DFT results

- amorphous Si86Sr8Al6 oxide: r2SCAN+rVV10 (remark: a learned potential made the glass; the cells have voids; this method failed its lab check; its conductivities tend to be low) Allen-Feldman thermal conductivity at 300 K 0.906 W/(m K), thermal diffusivity at 300 K 0.513 mm²/s
- amorphous TiO2-Al2O3 (molar ratio 95.3:4.7): r2SCAN+rVV10 (remark: a learned potential made the glass; this method failed its lab check; its conductivities tend to be low) Allen-Feldman thermal conductivity at 300 K 1.27 W/(m K), thermal diffusivity at 300 K 0.470 mm²/s
- amorphous TiO2-SiO2-La2O3 (molar ratio 57.1:33:9.9): r2SCAN+rVV10 (remark: a learned potential made the glass; this method failed its lab check; its conductivities tend to be low) Allen-Feldman thermal conductivity at 300 K 0.881 W/(m K), thermal diffusivity at 300 K 0.390 mm²/s
- amorphous SiO2-Y2O3-P2O5 (molar ratio 79.5:13.9:6.6): r2SCAN+rVV10 (remark: a learned potential made the glass; this method failed its lab check; its conductivities tend to be low) Allen-Feldman thermal conductivity at 300 K 0.720 W/(m K), thermal diffusivity at 300 K 0.393 mm²/s
- amorphous Si0.3C0.17N0.05H0.48 (2.214 g/cm3): r2SCAN+rVV10 (remark: a learned potential made the glass; this method failed its lab check; its conductivities tend to be low) Allen-Feldman thermal conductivity at 300 K 0.841 W/(m K), thermal diffusivity at 300 K 0.411 mm²/s
- amorphous Si0.8Y0.14Mg0.06O0.75N0.75: r2SCAN+rVV10 (remark: a learned potential made the glass; this method failed its lab check; its conductivities tend to be low) Allen-Feldman thermal conductivity at 300 K 0.997 W/(m K), thermal diffusivity at 300 K 0.491 mm²/s
- amorphous Al2O3-B2O3 (molar ratio 51:49): r2SCAN+rVV10 (remark: a learned potential made the glass; this method failed its lab check; its conductivities tend to be low) Allen-Feldman thermal conductivity at 300 K 0.923 W/(m K), thermal diffusivity at 300 K 0.440 mm²/s
- amorphous Hf0.79Zr0.21O1.8N0.14: r2SCAN+rVV10 (remark: a learned potential made the glass; this method failed its lab check; its conductivities tend to be low) Allen-Feldman thermal conductivity at 300 K 0.868 W/(m K), thermal diffusivity at 300 K 0.343 mm²/s